First-principles data

1. rock-salt ScSe (space group Fm-3m), Rh substituting for Sc, 1 in 16: PET-OMat-S (machine-learned potential) substitution energy E$_{sub}$ 1.22 eV
2. BaCu2O2 (space group I41/amd), B substituting for Cu, 1 in 12: DFT-HSE06 (remark: doubtful: it includes the strain energy of another functional's geometry) substitution energy E$_{sub}$ -0.37 eV
3. SrYF5 (space group C2/c), Cl substituting for F (2-fold site), 1 in 20: DFT-HSE06 substitution energy E$_{sub}$ 2.90 eV
4. BaBi3 (space group Pm-3m), Sb substituting for Bi, 1 in 24: MACE-MPA-0 (machine-learned potential) substitution energy E$_{sub}$ 0.09 eV